Simulation summary

When the yttrium hafnium nitride YHf4N4 in I4/m (face: (0 0 1), rich: N) is calculated with r2SCAN, the γ_(001) (most stable termination, N-rich limit) is 1.64 J m-2 and the work function Φ of the lowest-energy (001) surface termination at the N-rich limit is 2.37 eV.
We ran r2SCAN on the aluminum zirconium nitride AlZr4N3 in P63/mmc (face: (0 0 1), rich: N) and found that its γ_(001) (most stable termination, N-rich limit) is 2.30 J m-2.